Calculated properties

We ran GGA-PBEsol on the (100) La3FeC3 surface (Cmcm) (8.6 Å thick film) and found that its average nearest-neighbor distance ⟨dNN⟩ is 2.059 angstrom, its distance between the top and bottom atomic planes of the slab is 7.932 angstrom and its minimum distance between any two atoms is 1.781 angstrom. When the (001) Ba2CuO4 surface (I4/mmm) (6.4 Å thick film) is calculated with r2SCAN meta-GGA, the average nearest-neighbor distance ⟨dNN⟩ is 2.156 angstrom, the distance between the top and bottom atomic planes of the slab is 3.776 angstrom and the minimum distance between any two atoms is 1.888 angstrom. We ran r2SCAN meta-GGA on the (001) surface of Pd6Au5Al (Immm) (6.2 Å film) and found that its average nearest-neighbor distance ⟨dNN⟩ is 2.628 angstrom, its distance between the top and bottom atomic planes of the slab is 4.692 angstrom and its minimum distance between any two atoms is 2.518 angstrom. When a freestanding sheet of SnPtO4 (C2/m) (1L nanosheet) is calculated with HSE06+D3, the average nearest-neighbor distance ⟨dNN⟩ is 2.027 angstrom, the thickness between the outermost atoms is 1.946 angstrom, the lattice parameter a is 3.141 angstrom and the b is 5.425 angstrom.